Calculated properties

monoclinic HfO2, pair made of silicon substituting for hafnium and silicon substituting for hafnium (Si_Hf–Si_Hf), minimum-energy configuration at every charge state by DD-r²SCAN (remark: not checked against measurements) → (0/2−) level relative to the valence band maximum 5.43 eV, pressure coefficient of the energy separation from the VBM up to the (0/-2) level 31 meV/GPa, pressure coefficient of the (0/-2) transition level relative to the conduction band, as depth below the CBM -23 meV/GPa